DFT results

In6PAs2Sb3 [P3m1, trigonal] was studied in r2SCAN, where its volume equals 31.3 Å³ per atom.
Cs2AgBr [P4/mmm] was studied in r2SCAN, where its volume equals 42.3 Å³ per atom.
Within PBEsol, TiMo2Al [Ama2, orthorhombic] is found to have a volume of 15.1 Å³ per atom.
Hf2Zr2CN3 [Pmm2] was studied in PET-OMat-S (machine-learned potential), where its volume equals 12.1 Å³ per atom.
ordered AlP0.6As0.4 [Imm2, orthorhombic] (at p = 1 GPa) was studied in HSE06, where its volume equals 21.1 Å³ per atom.
ordered Al0.25Ga0.75N [Pm-3m, cubic] was studied in r2SCAN, where its volume equals 9.1 Å³ per atom.
PbGeSn2S3Se [Pm, monoclinic] was studied in SOGGA, where its volume equals 23.7 Å³ per atom.
thionyl chloride [P2_1/m, monoclinic] was studied in r2SCAN+D3(BJ), where its volume equals 24.3 Å³ per atom.
Within PET-OMat-S (machine-learned potential), GaBiTe2 [R-3m, rhombohedral] is found to have a volume of 31.7 Å³ per atom.
Al2WO6 [P-31m, trigonal] was studied in HSE06, where its volume equals 9.2 Å³ per atom.
Within PET-MAD-S 1.6+D3(BJ) (machine-learned potential), Ag2CdGeS4 [I-42m, tetragonal] is found to have a volume of 22.6 Å³ per atom.
Within LDA, Si2Se [P2_1/m, monoclinic] is found to have a volume of 21.9 Å³ per atom.
HgN2 [C2/m, monoclinic] was studied in PBEsol, where its volume equals 24.1 Å³ per atom.
Within r2SCAN, ordered Si0.5Sn0.5O2 [Cmmm, orthorhombic] is found to have a volume of 9.8 Å³ per atom.
NbW2MoC4 [Cmm2] was studied in r2SCAN+SOC, where its volume equals 10.7 Å³ per atom.
Within r2SCAN+rVV10, ordered RbKAgAs0.5P0.5 [Pm, monoclinic] is found to have a volume of 29.7 Å³ per atom.